Simulation summary

## triclinic Au$_{2}$HPS$_{4}$ (space group P1)
LDA results
remark: doubtful: it includes the strain energy of another functional's geometry
formation energy: -0.14 eV atom⁻¹

## hexagonal YTeF (space group P6$_{3}$mc)
r2SCAN results
formation energy: -2.74 eV atom⁻¹

## cubic FePdNi$_{4}$ (space group F-43m)
HSE06 results
formation energy: -0.05 eV atom⁻¹

## AgPdSn2 (space group P4/mmm)
r²SCAN+SOC results
formation energy: -0.06 eV atom⁻¹

## tetragonal Hf$_{4}$RhIn (space group P4/mmm)
r²SCAN+rVV10 results
remark: doubtful: it includes the strain energy of another functional's geometry
formation energy: -0.45 eV atom⁻¹

## monoclinic VCdBr$_{4}$ (space group C2/m)
HSE06+D3(BJ) results
formation energy: -1.41 eV atom⁻¹

## Re3S4SeTe (space group Cm)
r²SCAN+D3(BJ) results
formation energy: -0.35 eV atom⁻¹

## Sc2Co3Al (space group R-3m)
TPSS results
remark: doubtful: it includes the strain energy of another functional's geometry
formation energy: -0.39 eV atom⁻¹

## Zr3Ag3Cu2 (space group P-62m)
r2SCAN results
formation energy: -0.05 eV atom⁻¹

## orthorhombic PbCdSn$_{2}$TeSe$_{3}$ (space group Pmmm)
HSE06 results
formation energy: -0.44 eV atom⁻¹

## tetragonal NaHgSbTe$_{4}$ (space group I-4)
LDA results
formation energy: -0.06 eV atom⁻¹

## orthorhombic ZnZrO$_{3}$ (space group Pnma)
SevenNet-0 (machine-learned potential) results
formation energy: -2.48 eV atom⁻¹

## orthorhombic ordered Hf$_{0.5}$Ti$_{0.5}$Se$_{2}$ (space group Pmn2$_{1}$)
PBEsol results
formation energy: -1.04 eV atom⁻¹

## BaAg2Ga2 (space group I4/mmm)
PBEsol results
formation energy: -0.32 eV atom⁻¹

## rhombohedral KLaTl$_{2}$I$_{6}$ (space group R3)
WC results
formation energy: -1.40 eV atom⁻¹

## trigonal K$_{3}$Ta$_{2}$SbO$_{9}$ (space group P-3m1)
r²SCAN+D3(BJ)-ATM results
formation energy: -2.58 eV atom⁻¹